Calculated properties

When rhombohedral CaLaBiTe (space group R3m) is calculated with HSE06, the theoretical direct band gap is 1.38 eV, the theoretical band gap with SOC is 0.14 eV and the theoretical direct band gap with SOC is 0.97 eV. When C12H12CoN2O6V2 (space group P-1) is calculated with HSE06, the theoretical direct band gap is 3.16 eV. When monoclinic cobalt(IV) oxide (space group C2/m) is calculated with r2SCAN+U+rVV10, the theoretical direct band gap is 1.77 eV. When TlPd2F5 (space group Imma) is calculated with r²SCAN, the theoretical direct band gap is 0.69 eV and the theoretical band gap with SOC is 0.66 eV. We ran r2SCAN+rVV10 on monoclinic Si2O3(OH)2 (space group C2) and found that its theoretical direct band gap is 6.37 eV. We ran HSE06 on monoclinic indium telluride chloride (space group P21/c) and found that its theoretical direct band gap is 2.53 eV, its theoretical band gap with SOC is 2.37 eV and its theoretical direct band gap with SOC is 2.37 eV. We ran HSE06 on rhombohedral Na3Li3HgCl8 (space group R-3m) and found that its theoretical direct band gap is 3.90 eV, its theoretical band gap with SOC is 3.87 eV and its theoretical direct band gap with SOC is 3.87 eV. When monoclinic Sr2AmNbO6 (space group P21/c) is calculated with r²SCAN, the theoretical direct band gap is 0.54 eV and the theoretical band gap with SOC is 0.29 eV.